First-principles data

amorphous In-Ga oxide (In:Ga = 1:2), 14 O atoms (those within 4 Å of the defect) at an O vacancy holding one H (charge -1; as H on metal; the missing O was bonded to 4 Ga; nearest metals Ga at 1.7 Å, Ga at 2.0 Å, Ga at 2.2 Å, Ga at 2.2 Å and Ga at 3.3 Å) by r²SCAN (remark: not checked against measurements; a learned potential made the glass; it may ionize in a larger cell; metals trap two of the electrons, and in HSE06 such forms are almost never as stable as charge +1; without the cell's charged background, about 0.2 eV higher per unit of positive charge) -> mean O 1s ΔBE (initial state, same atoms, defective minus defect-free) 0.18 eV
In-Ga-Zn oxide (amorphous, 1:1:4 metal atomic ratio), 12 O atoms (those within 4 Å of the defect) at an O vacancy holding one H (charge -1; as H on metal; the missing O was bonded to 1 Ga and 2 Zn; nearest metals Ga at 1.9 Å, Zn at 2.0 Å, Zn at 2.5 Å, Zn at 3.5 Å and Zn at 3.6 Å) by r²SCAN (remark: not checked against measurements; a learned potential made the glass; metals trap two of the electrons, and in HSE06 such forms are almost never as stable as charge +1; includes a lasting rearrangement of the glass; without the cell's charged background, about 0.2 eV higher per unit of positive charge) -> mean O 1s ΔBE (initial state, same atoms, defective minus defect-free) 0.13 eV
In-Ga-Zn oxide (amorphous, 4:2:3 metal atomic ratio), 9 non-hydroxyl O atoms (those within 4 Å of the defect) at interstitial H (charge +1; as a hydroxyl; nearest metals In at 2.6 Å, In at 2.6 Å, In at 2.7 Å, Ga at 2.8 Å and In at 3.0 Å) by r²SCAN (remark: not checked against measurements; a learned potential made the glass; without the cell's charged background, about 0.2 eV higher per unit of positive charge) -> mean O 1s ΔBE (initial state, same atoms, defective minus defect-free) 0.22 eV
underdense amorphous InGaZnO$_4$ of density 4.75 g/cm³, 10 O atoms (those within 4 Å of the defect) at an O vacancy (charge +2; the missing O was bonded to 1 In, 1 Ga and 1 Zn; nearest metals Zn at 1.7 Å, In at 2.3 Å, Ga at 2.3 Å, Ga at 3.3 Å and Zn at 3.5 Å) by r²SCAN (remark: not checked against measurements; a learned potential made the glass; without the cell's charged background, about 0.2 eV higher per unit of positive charge) -> mean O 1s ΔBE (initial state, same atoms, defective minus defect-free) 0.28 eV
amorphous Ta2O5 between TiN(001) electrodes with 5.2 more O per nm², model's 65 O atoms bonded to two Ta in the amorphous Ta2O5 in a stack by PBEsol on r2SCAN geometries (remark: atoms' shifts narrowly missed their lab check; one small model of the interface; the shift's zero is unsure by a few tenths of an eV) -> mean O 1s binding energy shift in the initial-state approximation, relative to the average binding energy in amorphous Ta$_2$O$_5$ at 3–5.5 Å from the metal -0.08 eV, lowest O 1s binding energy shift without final-state screening, with zero at the mean line in amorphous Ta$_2$O$_5$ at a distance of 3 to 5.5 Å from the metal -0.73 eV, upper end of the range of initial-state O 1s XPS shifts relative to the mean line 3 to 5.5 Å away from the metal in amorphous Ta$_2$O$_5$ 0.84 eV
In-Ga-Zn oxide (amorphous, 1:4:1 metal atomic ratio), 102 O atoms, pristine structure from quench run 2 by r²SCAN (remark: not checked against measurements; a learned potential made the glass) -> mean initial-state ΔE$_B$(O 1s) for the 3 sites with 2 In + 2 Ga coordination (zero at the mean of all O sites) 0.26 eV, mean initial-state ΔE$_B$(O 1s) for the 22 sites with 1 In + 2 Ga coordination (zero at the mean of all O sites) -0.03 eV, mean deviation of the initial-state 1s binding energy from the all-oxygen average for the 4 oxygen atoms bonded to 1 In, 2 Ga and 1 Zn -0.03 eV, mean deviation of the initial-state 1s binding energy from the all-oxygen average for the 3 oxygen atoms bonded to 1 In, 1 Ga and 2 Zn 0.30 eV
metal-insulator-metal stack (monoclinic HfO$_2$(010), Mo(110) electrodes, O excess of 5.6 atoms/nm²), model's 2 O atoms bonded to three Mo and two Hf in the monoclinic HfO2(010) in a stack by PBEsol on r2SCAN geometries (remark: atoms' shifts narrowly missed their lab check; one small model of the interface; the shift's zero is unsure by a few tenths of an eV) -> mean O 1s core-electron binding energy (CEBE) shift in the initial-state picture, relative to the mean CEBE 3–5.5 Å from the metal in monoclinic HfO$_2$(010) 0.65 eV, lower end of the range of initial-state O 1s binding-energy shifts, relative to the line averaged over the region of monoclinic HfO$_2$(010) lying 3 to 5.5 Å from the metal 0.64 eV, highest O 1s binding-energy shift in the initial-state approximation, referenced to the average 3–5.5 Å from the metal in monoclinic HfO$_2$(010) 0.66 eV
amorphous Ga-Zn oxide (Ga:Zn = 1:1), 11 O atoms (those within 4 Å of the defect) at interstitial H (charge -1; as H on metal; nearest metals Zn at 1.7 Å, Zn at 1.9 Å, Zn at 2.3 Å, Zn at 2.8 Å and Zn at 3.0 Å) by r²SCAN (remark: not checked against measurements; a learned potential made the glass; usually not the lowest form at this charge; includes a lasting rearrangement of the glass; without the cell's charged background, about 0.2 eV higher per unit of positive charge) -> mean O 1s ΔBE (initial state, same atoms, defective minus defect-free) -0.02 eV
In-Ga-Zn oxide (amorphous, 5:1:6 metal atomic ratio), 12 non-hydroxyl O atoms (those within 4 Å of the defect) at interstitial H (charge +1; as a hydroxyl; nearest metals In at 2.5 Å, In at 2.7 Å, In at 2.7 Å, Zn at 2.8 Å and Zn at 3.0 Å) by r²SCAN (remark: not checked against measurements; a learned potential made the glass; without the cell's charged background, about 0.2 eV higher per unit of positive charge) -> mean O 1s ΔBE (initial state, same atoms, defective minus defect-free) 0.03 eV
In-Ga-Zn oxide (amorphous, 2:1:2 metal atomic ratio), 11 non-hydroxyl O atoms (those within 4 Å of the defect) at interstitial H (charge +1; as a hydroxyl; nearest metals Zn at 2.5 Å, Zn at 2.5 Å, Zn at 2.5 Å, In at 2.6 Å and In at 2.7 Å) by r²SCAN (remark: not checked against measurements; a learned potential made the glass; the structure isn't a minimum in HSE06; without the cell's charged background, about 0.2 eV higher per unit of positive charge) -> mean O 1s ΔBE (initial state, same atoms, defective minus defect-free) -0.04 eV
a-In-Zn-O (cation ratio In:Zn = 1:3), 12 non-hydroxyl O atoms (those within 4 Å of the defect) at interstitial H (charge -1; as a hydroxyl; nearest metals Zn at 2.4 Å, In at 2.5 Å, Zn at 2.6 Å, In at 2.6 Å and Zn at 2.8 Å) by r²SCAN (remark: not checked against measurements; a learned potential made the glass; metals trap two of the electrons, and in HSE06 such forms are almost never as stable as charge +1; includes a lasting rearrangement of the glass; without the cell's charged background, about 0.2 eV higher per unit of positive charge) -> mean O 1s ΔBE (initial state, same atoms, defective minus defect-free) -0.07 eV
amorphous In-Ga-Zn oxide (In:Ga:Zn = 3:1:1), 12 O atoms (those within 4 Å of the defect) at an O vacancy (charge +2; the missing O was bonded to 2 In, 1 Ga and 1 Zn; nearest metals Zn at 2.1 Å, In at 2.5 Å, In at 2.5 Å, Ga at 2.7 Å and In at 3.5 Å) by r²SCAN (remark: not checked against measurements; a learned potential made the glass; includes a lasting rearrangement of the glass; without the cell's charged background, about 0.2 eV higher per unit of positive charge) -> mean O 1s ΔBE (initial state, same atoms, defective minus defect-free) 0.13 eV
In-Ga-Zn oxide (amorphous, 2:1:1 metal atomic ratio), 13 O atoms (those within 4 Å of the defect) at an O vacancy (charge 0; the missing O was bonded to 1 In, 1 Ga and 1 Zn; nearest metals Zn at 1.5 Å, Ga at 1.7 Å, In at 2.1 Å, Ga at 2.9 Å and Zn at 3.5 Å) by r²SCAN (remark: not checked against measurements; a learned potential made the glass) -> mean O 1s ΔBE (initial state, same atoms, defective minus defect-free) -0.07 eV
a-Ga-Zn-O (cation ratio Ga:Zn = 2:1), 9 O atoms (those within 4 Å of the defect) at an O vacancy (charge +2; the missing O was bonded to 1 Ga and 2 Zn; nearest metals Ga at 1.9 Å, Zn at 2.9 Å, Ga at 2.9 Å, Zn at 3.0 Å and Zn at 3.1 Å) by r²SCAN (remark: not checked against measurements; a learned potential made the glass; without the cell's charged background, about 0.2 eV higher per unit of positive charge) -> mean O 1s ΔBE (initial state, same atoms, defective minus defect-free) 0.16 eV
a-In-Zn-O (cation ratio In:Zn = 1:1), 12 O atoms (those within 4 Å of the defect) at an O vacancy (charge +2; the missing O was bonded to 1 In and 3 Zn; nearest metals Zn at 1.9 Å, In at 2.1 Å, Zn at 2.2 Å, Zn at 3.1 Å and Zn at 3.2 Å) by r²SCAN (remark: not checked against measurements; a learned potential made the glass; without the cell's charged background, about 0.2 eV higher per unit of positive charge) -> mean O 1s ΔBE (initial state, same atoms, defective minus defect-free) 0.09 eV
model 2 of the GeO$_2$/Ge(001) interface, model's 63 O atoms bonded to two Ge in the amorphous GeO2 in a stack by PBEsol on HSE06 geometries (remark: atoms' shifts narrowly missed their lab check; one small model of the interface) -> mean O 1s chemical shift (initial state) from the average binding energy in the bulk-like region of the amorphous GeO$_2$ -0.01 eV, initial-state O 1s XPS shift (minimum, referenced to the average peak position inside the amorphous GeO$_2$ film) -0.44 eV, O 1s ΔBE_max (initial state, vs. a-GeO$_2$ interior mean) 0.25 eV
amorphous In2O3, 14 O atoms (those within 4 Å of the defect) at an O vacancy holding one H (charge +1; as H on metal; the missing O was bonded to 4 In; nearest metals In at 1.8 Å, In at 2.6 Å, In at 2.6 Å, In at 3.6 Å and In at 3.6 Å) by r²SCAN (remark: not checked against measurements; a learned potential made the glass; includes a lasting rearrangement of the glass; without the cell's charged background, about 0.2 eV higher per unit of positive charge) -> mean O 1s ΔBE (initial state, same atoms, defective minus defect-free) -0.09 eV
amorphous SiO2 between TiN(001) electrodes with 1.7 more O per nm², model's 74 O atoms bonded to two Si in the amorphous SiO2 in a stack by PBEsol on r2SCAN geometries (remark: atoms' shifts narrowly missed their lab check; one small model of the interface; the shift's zero is unsure by a few tenths of an eV) -> mean O 1s binding energy shift in the initial-state approximation, relative to the average binding energy in amorphous SiO$_2$ at 3–5.5 Å from the metal 0.01 eV, lowest O 1s binding energy shift without final-state screening, with zero at the mean line in amorphous SiO$_2$ at a distance of 3 to 5.5 Å from the metal -0.50 eV, upper end of the range of initial-state O 1s XPS shifts relative to the mean line 3 to 5.5 Å away from the metal in amorphous SiO$_2$ 0.38 eV
amorphous In-Ga-Zn oxide (In:Ga:Zn = 3:1:2), 11 non-hydroxyl O atoms (those within 4 Å of the defect) at interstitial H (charge +1; as a hydroxyl; nearest metals Zn at 2.5 Å, In at 2.5 Å, Zn at 2.7 Å, In at 2.8 Å and Ga at 3.5 Å) by r²SCAN (remark: not checked against measurements; a learned potential made the glass; includes a lasting rearrangement of the glass; without the cell's charged background, about 0.2 eV higher per unit of positive charge) -> mean O 1s ΔBE (initial state, same atoms, defective minus defect-free) 0.20 eV
amorphous In-Ga oxide (In:Ga = 1:1), 12 O atoms (those within 4 Å of the defect) at interstitial H (charge -1; as H on metal; nearest metals Ga at 1.6 Å, Ga at 2.5 Å, Ga at 2.5 Å, In at 2.9 Å and Ga at 3.2 Å) by r²SCAN (remark: not checked against measurements; a learned potential made the glass; usually not the lowest form at this charge; without the cell's charged background, about 0.2 eV higher per unit of positive charge) -> mean O 1s ΔBE (initial state, same atoms, defective minus defect-free) 0.01 eV
a-In-Zn-O (cation ratio In:Zn = 1:2), 11 O atoms (those within 4 Å of the defect) at interstitial H (charge -1; as H on metal; nearest metals Zn at 1.5 Å, In at 2.2 Å, Zn at 2.5 Å, In at 2.6 Å and Zn at 2.8 Å) by r²SCAN (remark: not checked against measurements; a learned potential made the glass; usually not the lowest form at this charge; includes a lasting rearrangement of the glass; without the cell's charged background, about 0.2 eV higher per unit of positive charge) -> mean O 1s ΔBE (initial state, same atoms, defective minus defect-free) -0.07 eV
amorphous In-Ga oxide (In:Ga = 1:5), 14 non-hydroxyl O atoms (those within 4 Å of the defect) at interstitial H (charge +1; as a hydroxyl; nearest metals Ga at 2.3 Å, Ga at 2.6 Å, Ga at 2.6 Å, Ga at 2.7 Å and Ga at 2.9 Å) by r²SCAN (remark: not checked against measurements; a learned potential made the glass; without the cell's charged background, about 0.2 eV higher per unit of positive charge) -> mean O 1s ΔBE (initial state, same atoms, defective minus defect-free) 0.18 eV
amorphous In-Ga-Zn oxide (In:Ga:Zn = 5:1:3), 16 O atoms (those within 4 Å of the defect) at an O vacancy holding two H (charge 0; as two H on metals; the missing O was bonded to 3 In and 1 Ga; nearest metals Ga at 1.9 Å, In at 2.3 Å, In at 2.3 Å, In at 2.4 Å and In at 3.5 Å) by r²SCAN (remark: not checked against measurements; a learned potential made the glass) -> mean O 1s ΔBE (initial state, same atoms, defective minus defect-free) 0.11 eV
a-In-Zn-O (cation ratio In:Zn = 5:1), 12 O atoms (those within 4 Å of the defect) at interstitial H (charge -1; as H on metal; nearest metals In at 1.9 Å, In at 2.0 Å, In at 2.2 Å, In at 3.2 Å and Zn at 3.3 Å) by r²SCAN (remark: not checked against measurements; a learned potential made the glass; usually not the lowest form at this charge; without the cell's charged background, about 0.2 eV higher per unit of positive charge) -> mean O 1s ΔBE (initial state, same atoms, defective minus defect-free) -0.24 eV
amorphous In-Ga-Zn oxide (In:Ga:Zn = 1:1:2), 10 non-hydroxyl O atoms (those within 4 Å of the defect) at interstitial H (charge +1; as a hydroxyl; nearest metals Zn at 2.3 Å, In at 2.5 Å, Zn at 2.6 Å, In at 2.7 Å and Zn at 3.2 Å) by r²SCAN (remark: not checked against measurements; a learned potential made the glass; without the cell's charged background, about 0.2 eV higher per unit of positive charge) -> mean O 1s ΔBE (initial state, same atoms, defective minus defect-free) 0.05 eV
Al$_2$O$_3$/SiO$_2$/Si(001), model's 2 O atoms bonded to two Al and one Si in the amorphous SiO2 on the channel's lower face in a stack by PBEsol on HSE06 geometries (remark: atoms' shifts narrowly missed their lab check; one small model of the interface; includes this model's interface dipole) -> mean O 1s binding energy shift in the initial-state approximation with respect to the average line position within the amorphous SiO$_2$ on top of the channel 0.26 eV, min. ΔE$_B$(O 1s) (initial state, relative to mean E$_B$ inside amorphous SiO$_2$ on the channel top surface) 0.19 eV, maximum initial-state (IS) O 1s core-level binding-energy shift, with zero at the mean line inside the a-SiO$_2$ film on the top surface of the channel 0.33 eV
In-Ga-Zn oxide (amorphous, 2:3:1 metal atomic ratio), 11 non-hydroxyl O atoms (those within 4 Å of the defect) at interstitial H (charge -1; as a hydroxyl; nearest metals Zn at 2.5 Å, Ga at 2.6 Å, In at 2.8 Å, In at 2.9 Å and In at 3.0 Å) by r²SCAN (remark: not checked against measurements; a learned potential made the glass; metals trap two of the electrons, and in HSE06 such forms are almost never as stable as charge +1; includes a lasting rearrangement of the glass; without the cell's charged background, about 0.2 eV higher per unit of positive charge) -> mean O 1s ΔBE (initial state, same atoms, defective minus defect-free) 0.00 eV
a-In-Ga-O (cation ratio In:Ga = 3:1), 17 O atoms (those within 4 Å of the defect) at an O vacancy holding two H (charge 0; as two H on metals; the missing O was bonded to 3 In; nearest metals In at 1.9 Å, In at 2.1 Å, In at 2.1 Å, In at 3.7 Å and In at 3.7 Å) by r²SCAN (remark: not checked against measurements; a learned potential made the glass) -> mean O 1s ΔBE (initial state, same atoms, defective minus defect-free) 0.07 eV
In-Ga-Zn oxide (amorphous, 1:3:2 metal atomic ratio), 16 O atoms (those within 4 Å of the defect) at an O vacancy holding one H (charge -1; as H on metal; the missing O was bonded to 1 In and 2 Ga; nearest metals Ga at 1.5 Å, Ga at 1.7 Å, In at 2.7 Å, Zn at 3.1 Å and In at 3.5 Å) by r²SCAN (remark: not checked against measurements; a learned potential made the glass; metals trap two of the electrons, and in HSE06 such forms are almost never as stable as charge +1; without the cell's charged background, about 0.2 eV higher per unit of positive charge) -> mean O 1s ΔBE (initial state, same atoms, defective minus defect-free) -0.27 eV
amorphous In-Ga-Zn oxide (In:Ga:Zn = 1:3:6), 15 O atoms (those within 4 Å of the defect) at an O vacancy holding two H (charge 0; as two H on metals; the missing O was bonded to 1 In, 1 Ga and 2 Zn; nearest metals Ga at 1.8 Å, Zn at 1.8 Å, Zn at 2.5 Å, In at 2.9 Å and Zn at 3.5 Å) by r²SCAN (remark: not checked against measurements; a learned potential made the glass; includes a lasting rearrangement of the glass) -> mean O 1s ΔBE (initial state, same atoms, defective minus defect-free) -0.03 eV
amorphous In-Ga-Zn oxide (In:Ga:Zn = 1:2:1), 11 non-hydroxyl O atoms (those within 4 Å of the defect) at interstitial H (charge +1; as a hydroxyl; nearest metals Ga at 2.4 Å, Zn at 2.7 Å, In at 2.7 Å, Ga at 2.8 Å and In at 3.0 Å) by r²SCAN (remark: not checked against measurements; a learned potential made the glass; without the cell's charged background, about 0.2 eV higher per unit of positive charge) -> mean O 1s ΔBE (initial state, same atoms, defective minus defect-free) 0.15 eV
TiN(001)–amorphous HfO$_2$–TiN(001) junction with O added at an areal density of 5.2 nm⁻², model's 2 O atoms bonded to three Hf and one Ti in the amorphous HfO2 in a stack by PBEsol on r2SCAN geometries (remark: atoms' shifts narrowly missed their lab check; one small model of the interface; the stack has a lower, rebuilt form; the shift's zero is unsure by a few tenths of an eV) -> mean O 1s binding energy shift in the initial-state approximation, relative to the average binding energy in amorphous HfO$_2$ at 3–5.5 Å from the metal 0.59 eV, lowest O 1s binding energy shift without final-state screening, with zero at the mean line in amorphous HfO$_2$ at a distance of 3 to 5.5 Å from the metal 0.55 eV, upper end of the range of initial-state O 1s XPS shifts relative to the mean line 3 to 5.5 Å away from the metal in amorphous HfO$_2$ 0.63 eV